Computed values

r2SCAN meta-GGA gives ordered Ga0.5Al0.5Bi (Pmm2, orthorhombic) an enthalpy of formation of -0.01 eV per atom.

PET-MAD-S 1.6 (machine-learned potential) gives FrK2Hg3Sb2 (R-3m) an enthalpy of formation of -0.28 eV per atom.

r2SCAN meta-GGA gives PtCuO3 (Cmmm, orthorhombic) (remark: doubtful: two programs disagree under PBEsol) an enthalpy of formation of -0.67 eV per atom.

r2SCAN meta-GGA predicts that Pd2ZrMg (Cmmm, orthorhombic) has an enthalpy of formation of -0.67 eV per atom.

r2SCAN+rVV10 gives C16H48Ge4In2P2 (P-1, triclinic) an enthalpy of formation of -0.16 eV per atom.

r2SCAN meta-GGA gives AgCo4 (R-3m, rhombohedral) an enthalpy of formation of 0.21 eV per atom.

r2SCAN meta-GGA predicts that Mo7Ir (Fm-3m, cubic) has an enthalpy of formation of 0.25 eV per atom.

DFT (PBEsol) predicts that AgMnSc2C (P4/mmm, tetragonal) has an enthalpy of formation of -0.36 eV per atom.